Simulation summary

Calculations on rhombohedral GaLaO3 (wavelength: 589) with HSE06 yield a HSE06 refractive index at 589 nm of 2.06 and a birefringence at 589 nm from the HSE06 band structure of 0.042.